Q: What does rev-vdW-DF2 give for solid Ti(C5H5)(NMe2)2Cl (molecular solid, P21/c, 4 f.u. per primitive cell)?
A: The density is 1.365 g/cm³, the lattice constant along the unique axis is 10.967 Å and the lowest optical phonon wavenumber at Γ is 25 cm-1.

Q: What does r²SCAN+rVV10 give for wurtzite-type GaN containing Hf at 6.25% of cation sites and charge-balancing cation vacancies at 2.08% of cation sites (zero stress, one Ga₄₄Hf₃N₄₈ special quasirandom structure (SQS))?
A: The density is 6.410 g/cm³, the effective polar phonon frequency (perpendicular to c) is 540 cm-1 and the effective polar phonon frequency (along c) is 505 cm-1.

Task: estimate the r²SCAN+rVV10 result for wurtzite-type Al₀.₇₅Sc₀.₂₅N containing O at 6.25% of anion sites and charge-balancing cation vacancies at 2.08% of cation sites ((0001) film, biaxial strain ε = 0%, one quasi-random cation arrangement in an Al₃₅Sc₁₂N₄₅O₃ cell).
Answer: density 3.330 g/cm³, effective polar phonon frequency (perpendicular to c) 623 cm-1 and effective polar phonon frequency (along c) 516 cm-1

Q: What does r²SCAN+rVV10 give for Al,F-codoped polar orthorhombic HfO₂ (Pca2₁) with Al on 3.12% of cation sites and F on 1.56% of anion sites (zero stress, one Hf₃₁AlO₆₃F special quasirandom structure (SQS))?
A: The density is 10.348 g/cm³ and the effective polar phonon frequency is 310 cm-1.

Q: What does r²SCAN+rVV10 give for monoclinic (P21/c) Hf0.5Zr0.5O2 with Sc on 12.5% of the cation sites and compensating vacancies on 3.12% of the O sites (stress-free, one quasi-random Hf14Zr14Sc4O62 cell)?
A: The density is 7.416 g/cm³ and the effective polar phonon frequency is 349 cm-1.

Task: estimate the r²SCAN+rVV10 result for Hf₀.₅Zr₀.₅O₂ (polar orthorhombic Pca2₁) doped with Sr on 3.12% of the cation sublattice and charge-balanced by vacancies on 1.56% of O sites ((111) film, biaxial strain ε = 0%, one quasi-random cation arrangement in a Zr₁₆Hf₁₅SrO₆₃ cell).
Answer: density 8.042 g/cm³ and effective polar phonon frequency 303 cm-1

Task: estimate the rev-vdW-DF2 result for solid Gd(C5H5)3 (molecules joined by long bonds, space group P21/c, 8 formula units per primitive cell, hypothetical packing copied from the Ho analogue).
Answer: density 2.062 g/cm³ and lattice constant along the unique axis 14.147 Å

Q: What does r²SCAN+rVV10 give for Hf₀.₅Zr₀.₅O₂ (polar orthorhombic Pca2₁) doped with Sc on 12.5% of the cation sublattice and charge-balanced by vacancies on 3.12% of O sites ((111) film, biaxial strain ε = 0%, one quasi-random cation arrangement in a Hf₁₄Zr₁₄Sc₄O₆₂ cell)?
A: The density is 7.667 g/cm³ and the effective polar phonon frequency is 266 cm-1.

Q: What does r²SCAN+rVV10 give for In-doped wurtzite AlN with In on 33.3% of cation sites ((0001) film, biaxial strain ε = +1%, one quasi-random cation arrangement in an Al₃₂In₁₆N₄₈ cell)?
A: The density is 4.842 g/cm³, the effective polar phonon frequency (perpendicular to c) is 572 cm-1 and the effective polar phonon frequency (along c) is 535 cm-1.

Q: What does r²SCAN+rVV10 give for tetragonal ZrO₂ (P42/nmc) with cation sites 12.5% occupied by Mo and 6.25% vacant as charge compensation (zero stress, one Zr₂₆Mo₄O₆₄ special quasirandom structure (SQS)) (remark: the tetragonal cell is distorted, and is tetragonal only on average)?
A: The density is 5.811 g/cm³ and the effective polar phonon frequency is 258 cm-1.

Task: estimate the r²SCAN+rVV10 result for wurtzite-structure Al₀.₆₇Sc₀.₃₃N containing 8.33 at.% magnesium and 8.33 at.% silicon relative to total cations (zero stress, one Al₂₄Sc₁₆Si₄Mg₄N₄₈ special quasirandom structure (SQS)).
Answer: density 3.363 g/cm³, effective polar phonon frequency (perpendicular to c) 602 cm-1 and effective polar phonon frequency (along c) 480 cm-1

Task: estimate the r²SCAN+rVV10 result for FE o-phase HfO₂ (Pca2_1) containing clusters of adjacent substitutional La atoms (12.5% of cations) and compensating O vacancies (3.12% of O sites) (Hf₂₈La₄O₆₂ periodic cell, no epitaxial constraint, relaxed lattice) (remark: the polar phase is strongly distorted).
Answer: density 9.799 g/cm³ and effective polar phonon frequency 257 cm-1

Task: estimate the r²SCAN+rVV10 result for monoclinic P21/c Hf₀.₅Zr₀.₅O₂ doped with 6.25% Ti on the cation sites (epitaxially strained to the (111) plane of the polar phase at +2% biaxial strain, in its own lowest-energy orientation, single Hf₁₅Zr₁₅Ti₂O₆₄ SQS).
Answer: density 8.066 g/cm³ and effective polar phonon frequency 332 cm-1

Task: estimate the r²SCAN+rVV10 result for HfO₂ with the monoclinic P21/c crystal structure (εxx = εyy = 0% referred to the polar phase's (101) plane, this phase's own lowest-energy orientation) (remark: the monoclinic phase is strongly distorted).
Answer: density 9.873 g/cm³ and effective polar phonon frequency 81 cm-1

Task: estimate the DFT (PBEsol) result for a random distribution of interstitial oxygen in TiSi₂ in Fddd, #70 (defect-to-lattice-site ratio 11.9:100) (remark: the interstitials may not be on their most stable site; not fully relaxed).
Answer: density 4.06 g/cm³ and volume change from the perfect crystal with as many sites (uncertain by 0.5 points or more) 8.6 %

Task: estimate the r²SCAN+rVV10 result for monoclinic (P21/c) Hf0.5Zr0.5O2 with Al on 6.25% of the cation sites, Ge on 3.12% of the cation sites and compensating vacancies on 1.56% of the O sites (stress-free, one quasi-random Zr15Hf14Al2GeO63 cell).
Answer: density 7.578 g/cm³ and effective polar phonon frequency 344 cm-1